Calculated properties

Crystal	Space group	System	Theory	Remark	Result
monoclinic CN4Si2	Pc, No. 7	Mg-for-Si substitution (Mg_Si), 1 of 8 replaced	r2SCAN	-	lattice parameter a 7.066 Å; b-axis length 5.589 Å; c-axis lattice parameter 4.974 Å; avg. dopant–NN distance (4 neighbors) 1.992 Å; volume change per atom 3.174 %
tetragonal Ca4GeP	P4/mmm, No. 123	Sc-for-Ca substitution (Sc_Ca), 1 of 16 replaced	r2SCAN	-	substitutional energy 0.60 eV
orthorhombic AuBaMg2	Cmcm, No. 63	(001) slab, 8.4 Å thick layer	r2SCAN+SOC	-	N(E) within ~0.2 eV of E_F 0.577 states/eV per atom
tetragonal Al2CuIr2NiTi2	P-4m2, No. 115	neutral Ir-on-Ti antisite (Ir_Ti), simulation box of 32 atoms	r2SCAN	-	average displacement of first-nearest-neighbor atoms away from the defect site 0.046 Å; largest displacement of a host atom 0.152 Å
tetragonal Nb2Ni	I4/mcm, No. 140	(100) slab, 9.2 Å thick layer	HSEsol	doubtful: it includes the strain energy of another functional's geometry	γ_surf 2.81 J/m2
BeCd3Te4	I-42m	-	PBEsol	-	formation enthalpy -0.36 eV/atom
CI2Y2	-	sheet	HISS	-	E_vac − E_VBM 5.94 eV
Sr2ZnAsBi	P21/m	neutral Zn-on-Bi antisite, 30-atom cell	PBEsol	doubtful: it relaxed to a cell whose proportions differ from the given one's by over 8%	calculated gap between the highest occupied and lowest unoccupied levels 0.000 eV
tetragonal CaSr3Zn2	P4/mmm, No. 123	-	HSE06	-	N(E) within ~0.2 eV of E_F 0.716 states/eV per atom
monoclinic BaPdSb2	P2_1/m, No. 11	neutral Pd vacancy defect (v_Pd), simulation box of 32 atoms	r2SCAN	-	average displacement of first-nearest-neighbor atoms away from the defect site -0.001 Å; largest displacement of a host atom 0.062 Å
monoclinic Ag5AuY6	P2/m, No. 10	Ca-for-Y substitution (Ca_Y) (14-fold site), 1 of 12 replaced	r2SCAN-L	doubtful: it includes the strain energy of another functional's geometry	substitutional energy 0.03 eV
monoclinic N6TiY5	C2/m, No. 12	O-for-N substitution (O_N) (site 1 of 2), 1 of 18 replaced	PBEsol	-	substitutional energy -2.84 eV
rhombohedral BaRh2Sb	R-3m, No. 166	-	PBEsol	-	atomic volume 23.9 Å³ per atom
cubic Bi2Pd	Pa-3, No. 205	-	PBEsol	-	N(E) within ~0.4 eV of E_F 0.461 states/eV per atom
Lu2O2Se	P63/mmc	(11-20) surface, 7.4 Å film	PBEsol	-	γ_surf 1.12 J/m2
Ti3In	Fm-3m	(110) surface, 9.3 Å film	PBEsol+SOC	doubtful: the cells may differ in a second way, such as a distortion that only some of them made, so their differences needn't come from the stated change	magnetic moment per atom 0.14 μB per atom